Simulation summary

[r2SCAN-D4//ωB97X-D3(BJ)] gaseous InBrI, name: bromoiodoindium (remark: not checked against measurements): vertical ionization energy = 8.41 eV, adiabatic ionization energy = 7.70 eV, adiabatic electron affinity = 3.18 eV
[LC-ωPBE] Si_2O≡Si• defect near the interface of the Al-doped HfO2/SiO2/Si(001) stack, 0.5 Å into the Si from interface 1, the upper (001) face of Si against SiO2, total charge 0, reaction: Si• + H2 → Si-H + H (remark: one path at one site in one model; the same calculation in HSE06 missed its lab check): forward barrier = 0.86 eV, reverse barrier = 0.10 eV, reaction energy (final less initial state) = 0.76 eV
[r2SCAN+rVV10] m-HfO2(-111), initially bare, θ(HCl) = 3.1 nm⁻², A = 1.31 nm² per surface cell (remark: a rebuilt layer, which a real surface needn't reach; from a provisional projection): mean H-O ICOHP (added H bonded to 1 O) = -9.08 eV, mean H-O bond order ICOBI (added H bonded to 1 O) = 0.74
[LC-ωPBE-D3(BJ)/SMD//B3LYP-D4] aqueous-phase conversion of CH3COOH and Ti(OH)3(NHTi(OH)3) to Ti(OH)3(OC(O)(CH3)) and Ti(OH)3(NH2), undissociated species, c = 1 mol/L, pure H2O as implicit solvent only (remark: checked against only a few measurements): Gibbs energy of reaction at 25 °C = -64.7 kJ/mol
[CCSD(T)//ωB97X-D3(BJ)] the gas-phase dissociative electron attachment e⁻ + GeH2(OMe2) → GeH2⁻ + Me2O (remark: not checked against measurements): thermochemical threshold energy at 0 K = -0.37 eV
[B3LYP-D4/C-PCM] first intermediate in the aqueous cleavage of the Hf-O bond of Hf(OH)3-OY(OH)2(H2O) (a cluster model of doped or mixed HfO2) by HF2⁻, 3 further explicit waters, etchant at 1 mol/L, a path on which the metal first binds the new group; at this point: with the bond whole and a new group other than water on the metal: Hf-O distance (bond to the leaving group) = 2.193 Å, Hf-F distance (new bond) = 2.052 Å, angle between the new bond and the bond to the leaving group = 86 degrees
[LAK on r2SCAN geometries] amorphous In-Ga-Zn oxide (In:Ga:Zn = 1:3:6), O atom (bonded to 1 Ga and 3 Zn; 2.80 Å from the defect) at interstitial H (charge -1; as H on metal; nearest metals Ga at 1.6 Å, Zn at 2.1 Å, In at 2.7 Å, Zn at 3.2 Å and Ga at 3.3 Å) (remark: such values missed their lab check; a learned potential made the glass; usually not the lowest form at this charge; includes a lasting rearrangement of the glass): quadrupole coupling C_Q of ¹⁷O = 2.37 MHz
[scalar-relativistic r2SCAN] neutral Ar atom interacting with a neutral Se atom in vacuum, lowest electronic state found, interaction energy divided by the bare nuclear Coulomb repulsion (remark: not checked against measurements): screening function (0.2 Å apart) = 0.256, screening function (0.25 Å apart) = 0.196, screening function (0.3 Å apart) = 0.153, screening function (0.35 Å apart) = 0.122, screening function (0.4 Å apart) = 0.100, screening function (0.45 Å apart) = 0.0830
[HSE06] Si2N2O (Cmc21), Sn migration by the interstitial mechanism, path: the lowest for long-range travel along one line, charge +2 (remark: not checked against measurements): lowest principal value of the saddle's elastic dipole less the ground state's orientation average (positive if it expands the crystal) = -5.1 eV, middle principal value of the saddle's elastic dipole less the ground state's orientation average (positive if it expands the crystal) = -1.0 eV, highest principal value of the saddle's elastic dipole less the ground state's orientation average (positive if it expands the crystal) = 9.7 eV
[rev-vdW-DF2 with HSE06 band edges] 3R-molybdenum disulfide, W interstitial, each chemical potential set to the energy per atom of the pure element (remark: a lower state may be missing; not checked against measurements): formation energy with Fermi level in mid gap = 3.93 eV, most stable charge with Fermi level in mid gap = 1 e
[rev-vdW-DF2//r2SCAN+rVV10] bulk GaF3 (R-3c), etch reaction GaF3(s) + CH3OH(g) → GaF2(OCH3)(g) + HF(g) (remark: only r2SCAN+rVV10 has a lab check's verdict): overall reaction energy per atom removed = 2.39 eV
[scalar-relativistic r2SCAN] neutral Cr atom interacting with a neutral Rb atom in vacuum, spin treatment: unrestricted, state: lowest found: expectation value of S² (0.25 Å apart) = 0.76, expectation value of S² (0.3 Å apart) = 0.75, expectation value of S² (0.35 Å apart) = 3.76, expectation value of S² (0.4 Å apart) = 3.76, expectation value of S² (0.45 Å apart) = 3.76, expectation value of S² (0.5 Å apart) = 3.76
[r2SCAN+rVV10//rev-vdW-DF2] dissociation of adsorbed NHNH into adsorbed NHN and H on Ni(111) (remark: not checked against measurements): reaction energy (each species adsorbed separately) = 0.17 eV
[RPBE//r2SCAN+rVV10] hydroxylated bixbyite In2O3(111) with a bridging OH coverage of 3.4 per nm², in which 2.3 OH per nm² have been replaced by Cl, removal of one surface atom as InCl3(g), A = 1.78 nm² per surface cell (remark: not checked against measurements; an upper bound): removal energy (at the easiest site found, with any ligands taken from the surface) = 5.67 eV
[RPBE//r2SCAN+rVV10] bare Ru(10-10) following oxygen adsorption, 8.7 × 10¹⁴ cm⁻² O added, reaction H2O(g) → O(surface) + H2(g), A = 0.92 nm² per surface cell (remark: r2SCAN+rVV10 missed its lab check; r2SCAN+rVV10's magnetism here may be an artefact): mean reaction energy (from zero up to this coverage) = 0.10 eV
[transition-state theory on rev-vdW-DF2//r2SCAN+rVV10] bare Cu(111), reaction CHO2* + H2 → HCOOH + H* at a full inhibitor layer of HCOOH (bound by HCOOH → CHO2* + ½ H2; 6.7 per nm²), 1.48 nm² cell, gas at 10 Pa (remark: r2SCAN+rVV10 missed its lab check on layers' densities and losses): Arrhenius activation energy of the reaction from the adsorbed state (250 °C) = 0.51 eV, log10 of the rate constant of the reaction from the adsorbed state in s⁻¹ (250 °C) = 6.7, log10 of the reverse rate constant in s⁻¹ (250 °C) = 4.7, Arrhenius activation energy of desorption of the gaseous product (250 °C) = 0.81 eV, log10 of the rate constant of desorption of the gaseous product in s⁻¹ (250 °C) = 9.3, log10 of the reaction probability per collision (250 °C) = -6.6